Computed values

formula & space group & case & method & remark & static dielectric constant & experimental value \\
\hline
rhombohedral BaB$_{2}$GeO$_{6}$ & R$\bar{3}$ & -0.75% uniaxial strain along [0001] & r2SCAN & - & 9.7 & - \\
rhombohedral In$_{2}$PbI$_{6}$ & R3 & - & r2SCAN & - & 15.1 & - \\
tetragonal KHS & I4/m & - & PBEsol & - & 9.0 & - \\
monoclinic Mg$_{4}$BiSbN$_{6}$ & Cm & - & r²SCAN+D3(BJ) & - & 9.8 & - \\
Mg2Zn3S5 & Imm2 & - & PBEsol & - & 8.1 & - \\
triclinic Rb$_{2}$Na$_{2}$ZrS$_{3}$Se & P1 & - & r2SCAN & - & 5.9 & - \\
orthorhombic BaSr$_{5}$Si$_{2}$O$_{10}$ & Fmm2 & - & r2SCAN & - & 23.4 & - \\
SrCaBi2O6 & R3 & -1.5% biaxial strain in the (10-10) plane & r2SCAN & - & 21.7 & - \\
orthorhombic Zn$_{3}$TaVO$_{8}$ & Cmc2$_{1}$ & - & PBEsol & - & 13.2 & - \\
rhombohedral BaTiF$_{6}$ & R$\bar{3}$m & -1.2% uniaxial strain along [11-20] & r2SCAN & - & 10.4 & - \\
monoclinic KBiO$_{2}$ & C2/c & +1% biaxial strain in the (010) plane & PBEsol & - & 14.0 & - \\
tetragonal Sr$_{2}$ZnTe$_{2}$F$_{2}$ & P$\bar{4}$m2 & +3.6% biaxial strain in the (100) plane & r2SCAN & - & 13.8 & - \\
NaAg2BiBr3Cl3 & P1 & - & r2SCAN & - & 12.1 & - \\
tetragonal MgLi$_{2}$TiSe$_{4}$ & I$\bar{4}$ & - & PBEsol & - & 9.1 & - \\
monoclinic Ca$_{2}$SnF$_{8}$ & C2/m & +1.5% shear strain between [010] and [001] & PBEsol & - & 8.0 & - \\
Mg2NbN3 & Cmcm & - & PBEsol & - & 67.3 & - \\
CdS & P42/mnm & -1.2% uniaxial strain along [110] & r²SCAN+D4 & - & 8.4 & unstrained CdS (P63mc): static permittivity = 9.5 (single crystal, surface-wave substrate) \\
Ag2PbSnS2Se2 & C2 & - & r2SCAN & - & 24.4 & - \\
rhombohedral LuZnPO & R$\bar{3}$m & on the lattice of LaZnPO & PBEsol & doubtful & 32.3 & - \\
Li2RbPSeS3 & Cm & - & r2SCAN & - & 7.3 & - \\
orthorhombic Ag$_{2}$GaAlO$_{4}$ & Pnnm & - & PBEsol & doubtful & 11.1 & - \\
K2AgRhF6 & Fm-3m & - & r2SCAN & - & 13.6 & - \\
rhombohedral KTlI$_{2}$ & R3m & +3% uniaxial strain along [11-20] & SG4 & - & 10.6 & - \\
coesite (SiO$_{2}$) & C2/c & - & PBEsol & - & 5.4 & SiO2 (amorphous, fused silica): static permittivity = 3.78 \\
triclinic CaMgTl$_{2}$BrCl$_{5}$ & P1 & at 4 GPa & PBEsol & - & 12.7 & - \\
scheelite-type LuVO$_{4}$ & I4$_{1}$/a & -0.5% biaxial strain in the (110) plane & r2SCAN & - & 15.8 & - \\
triclinic P$_{2}$S$_{3}$ & P$\bar{1}$ & - & r²SCAN+D3(BJ) & - & 7.1 & - \\
tetragonal Al$_{4}$PAs$_{2}$Sb & P$\bar{4}$2m & - & GAM & doubtful & 11.8 & - \\
trigonal Lu$_{2}$O$_{2}$S & P$\bar{3}$m1 & - & r2SCAN & - & 13.4 & - \\
monoclinic Cd$_{4}$MgZnSe$_{5}$Te & Cm & - & PBEsol & doubtful & 10.4 & - \\
monoclinic Na$_{2}$YBiSe$_{4}$ & P2/m & - & PBEsol & - & 21.5 & - \\
orthorhombic YGaAl$_{2}$N$_{4}$ & Pmm2 & - & r2SCAN & - & 10.5 & - \\